DFT results

According to hybrid DFT (HSE06), rhombohedral CaAu$_{2}$Al in R$\bar{3}$m, #166 has a D(E) averaged from about 0.4 eV below to about 0.4 eV above E$_{F}$ of 0.373 states/eV per atom.
At the DFT-PBEsol level, hexagonal dinickel germanide in P6$_{3}$/mmc, #194 shows a D(E) averaged from about 0.4 eV below to about 0.4 eV above E$_{F}$ of 0.574 states/eV per atom.
At the hybrid DFT (HSE06) level, monoclinic PdNb$_{2}$Te$_{6}$ in C2/m, #12 shows a D(E) averaged from about 0.4 eV below to about 0.4 eV above E$_{F}$ of 0.235 states/eV per atom.
According to hybrid DFT (HSE06), selenium at the boron position (Se$_{B}$) in orthorhombic Ti$_{4}$BN$_{2}$ in Cmcm, #63 (substitution level 1/6) has a D(E) averaged from about 0.4 eV below to about 0.4 eV above E$_{F}$ of 0.291 states/eV per atom.
According to r2SCAN+SOC, rhenium at the palladium position (Re$_{Pd}$) (site 2 of 2) in D022 TaPd$_{3}$ in I4/mmm, #139 (doped with 6.67% rhenium) has a D(E) averaged from about 0.4 eV below to about 0.4 eV above E$_{F}$ of 0.522 states/eV per atom.
At the hybrid DFT (HSE06) level, Nb2Ge in I4/mcm shows a D(E) averaged from about 0.4 eV below to about 0.4 eV above E$_{F}$ of 0.531 states/eV per atom.
At the DFT (r2SCAN) level, Ga substituting for Al (site 4 of 4) in TiAg2Al9 in P4/mmm (11.1% Ga) shows a D(E) averaged from about 0.4 eV below to about 0.4 eV above E$_{F}$ of 0.392 states/eV per atom.
According to hybrid DFT (HSE06), a neutral As vacancy in BaCuAs in P63/mmc (24-atom cell) has a D(E) averaged from about 0.4 eV below to about 0.4 eV above E$_{F}$ of 0.346 states/eV per atom.
At the TM level, a neutral palladium-on-gallium antisite (Pd$_{Ga}$) in hexagonal MgPd$_{2}$Ga in P6$_{3}$/mmc, #194 (calculated in a cell of 32 atoms) shows a D(E) averaged from about 0.4 eV below to about 0.4 eV above E$_{F}$ of 0.404 states/eV per atom.
According to DFT (LDA), monoclinic TaW$_{3}$Mo$_{4}$ in P2/m, #10 has a D(E) averaged from about 0.4 eV below to about 0.4 eV above E$_{F}$ of 0.504 states/eV per atom.
According to DFT-PBEsol, a neutral vacancy on the silicon sublattice (V$_{Si}$) (site 1 of 2) in rhombohedral strontium disilicide in R$\bar{3}$m, #166 (calculated in a cell of 24 atoms) has a D(E) averaged from about 0.4 eV below to about 0.4 eV above E$_{F}$ of 0.280 states/eV per atom.
At the hybrid DFT (HSE06) level, orthorhombic Zr$_{3}$AlN in Cmcm, #63 shows a D(E) averaged from about 0.4 eV below to about 0.4 eV above E$_{F}$ of 0.415 states/eV per atom.
At the optB88-vdW level, rhombohedral HfZr$_{4}$Ti$_{2}$N$_{7}$ in R3m, #160 shows a D(E) averaged from about 0.4 eV below to about 0.4 eV above E$_{F}$ of 0.358 states/eV per atom.
At the DFT-PBEsol level, neutral carbon in an interstitial position (C$_{i}$) in monoclinic Hf$_{5}$ZrN$_{6}$ in Cm, #8 (calculated in a cell of 36 atoms) shows a D(E) averaged from about 0.4 eV below to about 0.4 eV above E$_{F}$ of 0.244 states/eV per atom.
At the r2SCAN+SOC level, tantalum at the niobium position (Ta$_{Nb}$) in tetragonal TiNb$_{2}$Sn in P4$_{2}$/mmc, #131 (substitution level 1/16) shows a D(E) averaged from about 0.4 eV below to about 0.4 eV above E$_{F}$ of 1.169 states/eV per atom.
At the r2SCAN+SOC level, a neutral molybdenum-on-niobium antisite (Mo$_{Nb}$) in rhombohedral Nb$_{2}$W$_{3}$Mo$_{2}$ in R$\bar{3}$m, #166 (calculated in a cell of 28 atoms) shows a D(E) averaged from about 0.4 eV below to about 0.4 eV above E$_{F}$ of 0.427 states/eV per atom.